DFT results

According to GGA-PBE, the (11-20) surface of In5NP2As2 (R3m) (6.2 Å film) has an IP of 4.98 eV. According to GGA-PBE, a 2D sheet of HfSn2Se6 (C2/m) (2 layers thick) has an IP of 5.90 eV.